r2SCAN ΔSCF on r2SCAN+rVV10 geometries run on α-cristobalite SiO2(101) with 4.9 single silanols per nm², Cl atom (in Cl3H3MoN2; bonded to Mo; one of 2 alike) of the adsorbed product of the step O-MoCl4* + N2H4 → O-MoCl3(NHNH2)* + HCl (earlier: MoCl5 binds at O-H and loses Cl as HCl), coverage 0.61 per nm² (remark: its lab check passed, but had no case like this; the product may have lower forms) finished: core-level Cl 2p3/2 binding energy (from the vacuum level of the adsorbate-free surface, calibrated to one measured line) = 204.99 eV
optB88-vdW//r2SCAN+rVV10 run on hydroxylated monoclinic ZrO2(-111) facet bearing 4.5 bridging OH groups per square nanometer, reaction O-H* + Ru(tmm)(CO)3 → O-Ru(CO)3(tmm·H)* (Ru(tmm)(CO)3 = tricarbonyl(trimethylenemethane)ruthenium), 1.33 nm² cell (remark: r2SCAN+rVV10 missed its lab check on barriers; a lower path may exist) finished: activation barrier (from the adsorbed state) = 0.93 eV, transition-state energy (relative to the separated reactants) = 0.13 eV
r²SCAN run on a-InGaZnO4, Zn atom (bonded to 4 O; 3.40 Å from the defect) at interstitial H (charge -1; as H on metal; nearest metals Ga at 1.6 Å, Ga at 2.1 Å, Zn at 3.3 Å, In at 3.3 Å and Ga at 3.3 Å) (remark: such values missed their lab check; a learned potential made the glass; usually not the lowest form at this charge) finished: quadrupole coupling C_Q of ⁶⁷Zn = 29.3 MHz, field-gradient asymmetry η = 0.28
r2SCAN + Boltzmann transport run on clean Ni-terminated NiSi(101) surface (MnP-type structure), cut with its top layer 0.21 Å above the next (Si) layer, primitive surface cell (remark: this method missed its lab check on pure metals) finished: diffuseness 1 - p of electron scattering (share of drift momentum lost, 0 if specular) = 0.488, added resistivity times thickness per surface of a thick film (averaged over current directions) = 13.13 μΩ cm nm, added resistivity times thickness per surface of a thick film (current along [010]) = 10.97 μΩ cm nm, added resistivity times thickness per surface of a thick film (current along [10-1]) = 15.29 μΩ cm nm, diffuseness 1 - p of electron scattering (share of drift momentum lost, 0 if specular) (before relaxation) = 0.526, added resistivity times thickness per surface of a thick film (if it were fully diffuse) = 26.90 μΩ cm nm
DD-PBE0 on HSE06 geometries run on silicon-I, substitutional gallium dopant next to a substitutional indium dopant, charge -1, spin 1/2, about C3v symmetry, nucleus: Si with 3 Si at 2.33 to 2.34 Å and 1 In at 2.52 Å, 4.2 Å from the atom with the most spin, mean of 3 alike finished: net spin on the atom (in its Voronoi cell) = 0.032 electrons
optB88-vdW//rev-vdW-DF2 run on loss of one H atom from adsorbed CH3CH2CHC to the Al/Ir-terminated IrAl(110) surface, leaving CH3CHCHC* and H* (remark: the same calculation in rev-vdW-DF2 missed its lab check) finished: activation barrier from the adsorbed reactant = 0.72 eV
HISS run on vacant O site in amorphous Ga–Zn oxide (Ga:Zn = 1:2), 156-atom sample no. 4, Fermi level at the conduction band minimum, against ½O2 (remark: a learned potential made the glass; not checked against measurements; the highest saddle's energy is only estimated) finished: lowest formation energy plus long-range migration barrier (charge +2) = 5.87 eV
r2SCAN ΔSCF on r2SCAN+rVV10 geometries run on (0001)-oriented β-Si3N4 with surface concentrations of 6.0 × 10¹⁴ NH2/cm² and 6.0 × 10¹⁴ NH/cm², surface N atom (bonded to 3 Si, and to Hf of the adsorbate; 1.2 Å below the adsorbate-free surface's top heavy atom) beside the adsorbed product of the step N-Hf(NH2)(NMe2)2* + NH3 → N-Hf(NH2)2(NMe2)* + HNMe2 (earlier: Hf(NMe2)4 binds at N-H and loses NMe2 as HNMe2, then NH3 replaces the grafted group's NMe2 with NH2, releasing HNMe2), coverage 0.67 per nm² (remark: its lab check passed, but had no case like this; the product may have lower forms) finished: core-level N 1s binding energy (from the vacuum level of the adsorbate-free surface, calibrated to one measured line) = 400.68 eV, core-level N 1s binding-energy shift (relative to the substrate's own line) = 0.26 eV, initial-state part of the N 1s shift (relative to the substrate's own line) = 0.22 eV, final-state (screening) part of the N 1s shift (relative to the substrate's own line) = 0.04 eV